the reaction CCCHO* → CHCC* + O* on Rh(100)
functional: non-spin-polarized r²SCAN+rVV10//rev-vdW-DF2
remark: the same calculation in rev-vdW-DF2 missed its lab check; these minima needn't be the lowest
forward reaction barrier relative to the local minimum directly before the TS: 1.377 eV
reverse activation barrier from the local minimum immediately after the transition state: 0.881 eV